Simulation summary

hybrid DFT (HSE06) run on m-HfO2, Zr(Hf)–V(Hf) center (remark: the host may rearrange around Zr_Hf–v_Hf(0)) finished: net spin magnetic moment ms at defect charge 0 = 0 Bohr magnetons
r2SCAN+rVV10 with HSE06 band edges run on K3AlAs2 (P-1), As(i), in the growth regime where the defect forms most readily (remark: further charges may be stable) finished: ΔHf (EF = E_VBM + Eg/2) = 0.36 eV